DFT results

Crystal; System; Functional; Remark; TS energy relative to separated reactants [eV]; Energy barrier with respect to the adsorbed state [eV]; Transition-state energy difference between the inhibited and uninhibited surfaces (inhibited − uninhibited, each at its best site) [eV]
OH-covered m-HfO₂(1̄11) (terminal hydroxyls: 2.3 nm⁻², bridging hydroxyls: 2.3 nm⁻²); "reaction O-H* + HfCl4 → O-HfCl3* + HCl at a full inhibitor layer of (dimethylamino)trimethylsilane (bound by SiMe3(NMe2) + H* → SiC3H9* + C2H7N; 3.1 per nm²), A = 1.31 nm² per cell"; ωB97M-V//r²SCAN+rVV10; "not checked against measurements; a higher saddle may lie on the way; an unconfirmed saddle"; 2.41; 2.81; 5.01